Computed values

Within WC, monoclinic CsVOBr4 (C2) is found to have a V/N of 31.3 Å^3/atom.

Within DFT-PBEsol, orthorhombic Y4OS3 (Cmmm) is found to have a compression modulus of 110 GPa.